Simulation summary

We ran PBEsol on rescaled r2SCAN geometries on B bound to a monovacancy in Nb (Im-3m) (boron with 11 Nb in its first coordination shell) (remark: not checked against measurements) and found that its vacancy trapping energy of interstitial boron neglecting zero-point energy (positive when trapping is favorable) is 1.66 eV and its zero-point-corrected vacancy binding energy E_bind of interstitial B (ZPE from r2SCAN, positive when binding is favorable) is 1.74 eV.

We ran PBEsol on rescaled r2SCAN geometries on one B atom captured by the Nb monovacancy in Nb₄N₃ (niobium nitride) (I4/mmm) (lowest-energy Nb site, B coordinated by 5 Nb) (remark: not checked against measurements; a site further from the vacancy may bind it more) and found that its vacancy trapping energy of interstitial boron neglecting zero-point energy (positive when trapping is favorable) is -0.11 eV and its zero-point-corrected vacancy binding energy E_bind of interstitial B (ZPE from r2SCAN, positive when binding is favorable) is -0.10 eV.

We ran DFT-r2SCAN on one B atom captured by the Pd monovacancy in Pd₂Si (palladium silicide) (P-62m) (minimum-energy Pd position, B coordination: 2 Si + 4 Pd) (remark: not checked against measurements; a site further from the vacancy may bind it more) and found that its vacancy trapping energy of interstitial boron neglecting zero-point energy (positive when trapping is favorable) is -0.05 eV and its ZPE-corrected binding energy of interstitial boron to the vacancy (positive for attraction) is -0.05 eV.

We ran RPBE on rescaled r2SCAN geometries on one B atom captured by the Si monovacancy in TaSi₂ (tantalum silicide) (P6₂22) (B coordinated by 7 Si and 5 Ta) (remark: not checked against measurements) and found that its vacancy trapping energy of interstitial boron neglecting zero-point energy (positive when trapping is favorable) is 2.05 eV and its zero-point-corrected vacancy binding energy E_bind of interstitial B (ZPE from r2SCAN, positive when binding is favorable) is 2.10 eV.